Task: estimate the PET-MAD-S 1.6 (machine-learned potential) result for CdHg$_2$MgS$_4$ (P4mm, #99).
Answer: bulk modulus 71 GPa

Q: What does MACE-MPA-0 (machine-learned potential) give for SbTeY$_2$ (Fd-3m, #227)?
A: The bulk modulus is 57 GPa.

Q: What does PET-OMAD-S (machine-learned potential) give for Ta$_4$TiW$_5$ (P4/mmm, #123)?
A: The bulk modulus is 221 GPa.

Task: estimate the DFT (PBEsol) result for Fe$_7$Mn (Pmmm, #47).
Answer: bulk modulus 232 GPa

Q: What does r2SCAN meta-GGA give for Be$_2$STe$_3$Zn$_2$ (R3m, #160)?
A: The bulk modulus is 59 GPa.

Task: estimate the DFT (PBEsol) result for Co$_2$PbSn$_3$ (Pn-3m, #224).
Answer: bulk modulus 100 GPa

Task: estimate the PET-OMat-S (machine-learned potential) result for RhRu$_5$ (Cmmm, #65).
Answer: bulk modulus 286 GPa

Task: estimate the HSE06 hybrid DFT result for Ga$_4$O$_{12}$ScY$_3$ (Pm, #6).
Answer: bulk modulus 202 GPa